Calculated properties

We ran r²SCAN on In on Al's site at the inversion domain boundary of the type IDB* on (10-10) in AlN [P63mc] (charge 0) and found that its Bader charge of In (on the site nearest the fault plane) is 1.56 e, its distance from In to its nearest atom (on the site nearest the fault plane) is 2.067 Å, its Bader charge of In (far from the fault) is 1.56 e, its distance from In to its nearest atom (far from the fault) is 2.089 Å and its relaxation volume (far from the fault) is 8.9 Å³.
We ran r²SCAN on an interstitial In in organosilicate glass (SiCOH) with a methyl-to-Si ratio of 1 (q = +1, cell-to-cell mean) (remark: the glass is a bond-switching model) and found that its Bader charge of In (at the start of migration) is 0.87 e, its net spin moment (at the start of migration) is 0 μB, its distance from In to its nearest atom (at the start of migration) is 2.53 Å and its strain energy of the glass (at the start of migration) is 0.56 eV.